Simulation summary

formula & symmetry & case & functional & theoretical minimum direct energy gap [eV] \\
\hline
C$_{14}$H$_{16}$Cl$_2$N$_2$O$_6$ & P$\bar{1}$ & at p = 8 GPa & mTASK & 1.942 \\